First-principles data

hybrid DFT (HSE06) run on diamond cubic Si (Fd-3m), B on Si's site next to interstitial Na (remark: shallow levels aren't counted) finished: charge state stable across the entire band gap = 0 e